First-principles data

At the PBEsol level, SiSeS (I212121) shows a ΔE_mix vs. I-42d SiS2 and I-42d SiSe2 of 5.918 meV per atom.